{"formula": "the first transition state in the aqueous cleavage of the Hf-O bond of HfF3-OSi(OH)3 (a cluster model of a silicate of Hf) by HF", "case": "3 further explicit waters, etchant at 1 mol/L, a path on which the metal first binds the new group; at this point: Hf-F forms and H transfer", "xc": "ωB97M-V/SMD//B3LYP-D4", "WBI of the Hf–O bond to the leaving group": 0.68, "charge of the central Hf in Knizia's intrinsic atomic orbital scheme [e]": 1.86, "IAO partial charge of the leaving oxygen atom [e]": -0.98, "forming-bond Hf–F Wiberg index": 0.11}
{"formula": "reaction intermediate for cleavage of the Hf–O bond in Hf(OH)F2-OHf(OH)3 (HfO2 cluster model) by HF in aqueous solution", "case": "3 further explicit waters, etchant at 1 mol/L, a path on which the metal first binds the new group; at this point: with the bond whole and a new group other than water on the metal", "xc": "ωB97M-V/SMD//B3LYP-D4", "WBI of the Hf–O bond to the leaving group": 0.48, "charge of the central Hf in Knizia's intrinsic atomic orbital scheme [e]": 1.85, "IAO partial charge of the leaving oxygen atom [e]": -0.82}